Calculated properties

a-Al2O3 on a-InGaZnO4, Al atom (bonded to 4 O at 1.74 to 1.85 Å; 3.2 Å from the defect's centre; 1.0 Å into the amorphous Al2O3 from the interface) at an O vacancy with added H (charge +3; 0.4 Å into the amorphous InGaZnO4 from the interface) in a stack | HSE06 (remark: one small model of the interface; includes a wider rearrangement of the stack; an unsure alignment; atoms move off their sites; the passivant doesn't stay bonded at the defect) | q_Al (IAO, ground state) 1.32 e